Calculated properties

| Crystal | Symmetry | System | Theory | Remark | Result |
|---|---|---|---|---|---|
| bixbyite indium sesquioxide | Ia-3 | Mn_In defect, charge 0, spin 2, on the In site with 6 O at a mean 2.19 Å, about C2 symmetry, nucleus: In with 6 O at 2.10 to 2.23 Å, 3.87 Å from the atom with the most spin, mean of 2 alike | PBEsol on HSE06 geometries | the sign means little, as η is near 1 | NQCC of ¹¹⁵In 125 MHz |
| indium gallium zinc oxide (InGaZnO4) | P2/m | O_i defect, Ga and Zn ordered in rows, charge +1, spin 1/2, about Cs symmetry, nucleus: In with 6 O at 2.12 to 2.31 Å, 2.31 Å from the atom with the most spin | PBEsol on HSE06 geometries | the state is in doubt | NQCC of ¹¹⁵In 180 MHz; Voronoi atomic spin population ρ -0.001 electrons |